First-principles data

Formula	Space group	Case	Theory	Lowest empty d level relative to the conduction band minimum (G0W0 on top of r²SCAN) [eV]
Cu$_3$O$_5$Sr$_2$	Cmmm	start: r²SCAN	spin-polarised G0W0 from r2SCAN	0.00
MgMn2Rh2O8	Imm2	start: r²SCAN	spin-polarised G0W0 from r2SCAN	0.00
CaMnNaO$_4$	Cmcm	start: r²SCAN	spin-polarised G0W0 from r2SCAN	0.00